Simulation summary

At the HISS level, oxygen-vacancy–sulfur complex near the interface of an amorphous HfO2 film on amorphous In2O3 (0.6 Å into the amorphous In2O3 from interface 1) (remark: one site in one model; the glass itself may hold the carrier; the passivant doesn't stay bonded at the defect; includes a wider rearrangement of the stack; the same calculation in HSE06 missed its lab check) shows a transition level above valence band of amorphous In2O3 (+6/0) of 2.51 eV.